According to r²SCAN+rVV10, a-Ge₀.₁₇Sb₀.₅₁Te₀.₀₆Se₀.₂₆ (remark: a learned potential made the glass; this method failed its lab check; its conductivities tend to be low) has a Allen-Feldman thermal conductivity (600 K) of 0.172 W/(m K).
According to r2SCAN, Fe₀.₅₁Co₀.₃₄Zr₀.₁₅ metallic glass (remark: a learned potential made the glass) has a density of 7.84 g/cm³.